Simulation summary

According to HSE06 hybrid DFT, the (100) surface plane of Ga₂HfY₂ (P4/mbm) (14.5 Å thick film) has a calculated E_gap of 0.00 eV.
According to GGA-PBEsol, CoNiAl5 (Cm) has an atomic volume of 13.8 Å3/atom.
According to N12, a Bi_Pb center (site 3 of 4) in Pb₈S₆SeTe (P2/m) (1/16 substitution) (remark: doubtful: it includes the strain energy of another functional's geometry) has a substitutional energy of 0.83 eV.
At the MACE-MPA-0 (machine-learned potential) level, a V_Cu (q = 0) center (site 2 of 3) in Cu₅AuPt₆ (Immm) (36-atom cell, chemical potentials of the pure elements) shows a defect formation energy of 1.44 eV.